Compound; Space group; Case; Functional; Remark; Result
N_O substitutional defect near the SiO₂/Al₀.₂₅Ga₀.₇₅N interface, polar-face model; -; 2.5 Å into the amorphous SiO2 from interface 2, the N face, (000-1), of Al0.25Ga0.75N against SiO2, at a site bonded to 2 Si, Fermi level at the VBM of Al0.25Ga0.75N, against N2 molecules and O2 molecules; HISS; "one site in one model; includes a wider rearrangement of the stack; not converged with the cell's size; not checked against measurements"; ΔEf, charge state +2 2.14 eV
4H-SiC; P63mc; Al on Si's site next to Si on C's site, 4H polytype, charge +1, on the Si site with 4 C at 1.88 to 1.89 Å and the C site with 4 Si at 1.89 Å, atom: Al with 4 C at 1.92 to 2.25 Å and 4 Si at 2.47 to 2.57 Å, part of the defect; DFT (r2SCAN); -; ground-state Bader charge of Al 2.27 e
polar orthorhombic (Pca21) ZrO₂; -; (011) film at -1% biaxial strain, uniform polarization reversal with oxygen crossing the cation planes, through Pbcm; r2SCAN+rVV10; not checked against measurements; "ferroelectric switching barrier 129.2 meV per formula unit; half the switched polarization along c 65.4 μC/cm²; spontaneous polarization Ps perpendicular to the film plane 46.6 μC/cm²"
reactant complex of the gas-phase silylation Ni(acac)2 + SiH2Cl2 → Ni(SiHCl2)(acac) + Hacac; -; "triplet; Hacac: acetylacetone (enol), acac: acetylacetonate"; PW6B95-D3(BJ)//ωB97X-D3(BJ) (ωB97X-V for some structures); "not checked against measurements; a ground state's spin is unsure"; enthalpy change from the free reactants at 298 K -32.4 kJ mol⁻¹
extra lanthanum atom in a bond-switched, ordinary-density glassy SiO₂ model; -; mean over cells' lowest sites; r2SCAN+rVV10 on r2SCAN geometries; "not checked against measurements; the glass is a bond-switching model"; "triple donor level (3+/2+) above Ev 2.20 eV; double donor level (2+/+) above Ev 2.55 eV; donor level (+/0) above Ev 4.99 eV"
OH-terminated α-cristobalite SiO₂(101) with 4.9 single Si-OH groups per nm²; -; "band of the O-H stretch of weakly hydrogen-bonded OH bonded to Si (the lower in wavenumber of 2 such; one mode per cell) at the reacting site after the step O-H* + BCl3 → O-BCl2* + HCl, 1.6 nm² cell"; rev-vdW-DF2; the product may have lower forms; average length of the stretching bonds 0.979 Å
reaction AlH3(N(CH3)3)* → AlH2(N(CH3)3)* + H* on Al/Cu-terminated θ-CuAl2(101); -; -; r2SCAN+rVV10//rev-vdW-DF2; "the same calculation in rev-vdW-DF2 missed its lab check; the path may not begin at the reactant's pose; it probably has a faster way to split"; apparent activation energy relative to the gas-phase reactant -1.26 eV
clean Mo(110); -; "W atom (in Cl2W; bonded to 2 Cl, and to 4 Mo of the surface) of reacted WCl6 (split into Cl2W (on Mo) and 4 × Cl (on Mo)), coverage 0.89 per nm²"; PBEsol ΔSCF on r2SCAN+rVV10 geometries; "its lab check passed, but had no case like this; its calibration, in a metal, may not carry over; other products may be lower; less sure for a transition metal in a compound"; BE(W 4f7/2) relative to the Fermi edge with single-line experimental calibration 31.17 eV
diamond-cubic Ge; Fd-3m, No. 227; defect pair of a substitutional C impurity and a substitutional C impurity, net spin 0 μB at charge -2 and 1 μB at charge -3, in a metastable form at charge -2; hybrid DFT (HSE06); "the pair isn't bound at some charges; such barriers missed their lab check, and real ones can be far lower"; "electron capture barrier Eb (classical, CCD, initial charge state q = -2) 0.00 eV; non-radiative electron-capture barrier by Marcus theory, starting from charge state -2 0.00 eV"
decomposition of the PH adsorbate to H and P adatoms on aluminum-terminated Ni₂Al₃(10-11); -; -; RPBE//rev-vdW-DF2; -; energy barrier for the surface reaction from the adsorbed initial state 0.40 eV
CH₃CHI adsorbed on F-precovered Rh(111) with 9.9 F atoms per nm²; -; 1.01 nm² cell; r2SCAN+rVV10//rev-vdW-DF2; "the same calculation in rev-vdW-DF2 missed its lab check on clean surfaces; an adsorbed state may be short-lived; the slab's lower magnetic state isn't used"; E_form (ref. CH₄(g), HI(g), H₂(g)) 0.13 eV
β-Si3N4(0001) with 6.0 NH2 and 6.0 NH per nm²; -; "reaction N-SiCl3* + NH2 → N-SiCl2(NH2)* + Cl (ligand's substitution by a radical; following N-H* + SiCl4 → N-SiCl3* + HCl; the grafted Si is bonded to one NH of the surface), 1.50 nm² cell"; rev-vdW-DF2//r2SCAN+rVV10; "not checked against measurements; the surface has already gained unpaired spins"; reactant adsorption energy (negative if bound) -1.19 eV
MoP; P-6m2, No. 187; In-on-Mo substitution; PBEsol on r2SCAN geometries; not checked against measurements; solution energy of In relative to bulk In and bulk Mo 4.28 eV
x = 1.75 composition of a-SiOₓ modeled by Si₄₀O₇₀; -; reaction Si-Si + H2 → Si-H + H-Si of one molecule with one Si-Si bond, at one 2.33 Å bond picked for a low transition state and as typical, with the attacked Si bonded to 3 O and 1 Si, and the leaving Si to 2 O and 2 Si at angles of 103°, 113° and 114° to the bond; rev-vdW-DF2 on r2SCAN+rVV10 geometries; "the same calculation in r2SCAN+rVV10 missed its lab check on reaction energies; the glass is a bond-switching model"; E(product) − E(empty glass) − E(free molecule) 0.62 eV
Ru(0001) with 0.25 ML of O in hcp hollows, (2×2); -; "band of the rock of CH3 bonded to N (mixed with the antisymmetric deformation of CH3 bonded to N; the higher in wavenumber of 2 such; 4 modes per cell) at the reacting site after the step Ti(NMe2)4 → Ti(NMe2)3* + NMe2*, 1.0 nm² cell"; r2SCAN+rVV10; "not checked against measurements; the product may have lower forms"; absolute IR intensity A per cell (E-field perpendicular to the surface) 6.0 km/mol
amorphous HfO₂ with 6.7 OH/nm²; -; "band of the antisymmetric Hf-O stretch of OH bonded to two Hf (the higher in wavenumber of 2 such; one mode per cell) at the reacting site after the step O-HfCl3* + H2O → O-HfCl2(OH)* + HCl (earlier: HfCl4 binds at O-H and loses Cl as HCl), 1.2 nm² cell"; rev-vdW-DF2; "such values missed their lab check in r2SCAN+rVV10; one small patch, and a learned potential made the glass; the product may have lower forms; less sure, as it couples to atoms that were held"; harmonic vibrational wavenumber ν̃ 594 cm⁻¹
Ta₂C; P-3m1, No. 164; N at an interstitial site, under 1 bar of N2, if no compound forms; PBEsol on rescaled r2SCAN geometries; "not checked against measurements; beyond the dilute limit, so only a formal value"; "base-10 logarithm of the solid solubility of nitrogen at 100 °C in atoms per matrix atom 17.1; base-10 logarithm of the solid solubility of nitrogen at 400 °C in atoms per matrix atom 7.2; base-10 logarithm of the solid solubility of nitrogen at 800 °C in atoms per matrix atom 2.7"
O at the Σ5 (310)[001] symmetric tilt grain boundary in fcc Al; -; interstitial, 3.96 solute atoms per nm²; DFT (r2SCAN); -; "minimum O–Al separation 1.87 Å; solute-induced expansion normal to the boundary (relative to the clean boundary) 0.26 Å"
Co/Si-terminated CoSi₂(110) with adsorbed CH₃N(CH₃)CH₂CH₂NCH₂; -; -; r2SCAN+rVV10//rev-vdW-DF2; the same calculation in rev-vdW-DF2 missed its lab check; "adsorbate binding energy (negative = attractive) -2.97 eV; E_form (ref. CH₄(g), NH₃(g), H₂(g)) 4.01 eV"
a shorted capacitor of tetragonal (P4mm) PbTiO3 (001) on SrO-ended SrRuO3(001) and under Ag(001); -; 17 cation planes thick, ending in TiO2, cubic perovskite SrRuO3 and fcc Ag strained to fit the film, abrupt single-domain model, polarized away from the top interface, reached by spontaneous reversal from the opposite polarity; r2SCAN+rVV10; "the same calculation in HSE06 missed its lab check; the top electrode is strained by up to 5.0%; sensitive to the k-mesh; carriers spilled into the film in r2SCAN+rVV10, so barriers and fields reflect a pinned band edge, not the interface"; "electron SBH at the interface on the tail side of the polarization vector 0.89 eV; electron barrier Φe at the interface with positive bound polarization charge -0.32 eV; p-type SBH (polarization away from the interface) 1.09 eV; hole SBH at the interface on the head side of the polarization vector 2.30 eV"
reaction Co(tmeda)(CH3)Cl* → Co(tmeda)Cl* + CH3* on Co(0001); -; tmeda: tetramethylethylenediamine; harmonic transition-state theory on RPBE//rev-vdW-DF2; "a pose with a barely broken bond is lower; only an estimate, as no saddle converged"; log10(k_rev/s⁻¹) at 300 °C, per site at unit coverages -2.1
H-covered GaP(001)-2×2; -; "reaction Zn(C2H5)2(g) + H* → ZnC2H5* + C2H6(g) (exchange with a surface group; the molecule's C atom bonds to the surface group's H atom, and the rest of the molecule stays on the surface) at a surface P atom, one H on each dimer, 1.18 nm² cell"; r2SCAN+rVV10; its k-points omit Γ, so the gap may be too wide; "calculated electronic gap of the thin slab model with its surface states prior to the reaction step 1.89 eV; calculated energy gap of the thin slab including surface states at the reaction's saddle point 1.85 eV; calculated energy gap of the reacted thin slab including surface states once any gaseous product has left 1.87 eV"
Cl in place of Si at the coincidence-lattice heterointerface of C54 TiSi₂(001) and body-centred cubic Ta(110); -; one solute atom per 1.18 nm², matched at 6:15 surface cells, rotated by 10.7°, Ta strained by 1.6% and 0.2%, with a the shortest axis and c the longest; RPBE; "not checked against measurements; an idealized interface, with no sites tried inside the Ta"; energy change on moving the solute from a substitutional site in bulk TiSi₂ to the most stable segregation site -0.97 eV
TS for inward diffusion of H at Al-terminated Al₃Ti(110); -; 1.4 H atoms/nm², between its most stable site up to 2.15 Å deep and that 2.15 to 5 Å deep; rev-vdW-DF2; -; "vibrational wavenumber of H in the frozen host (lower of two modes normal to the path) 1035 cm⁻¹; higher frequency of the two H modes orthogonal to the reaction coordinate in a rigid host 1434 cm⁻¹"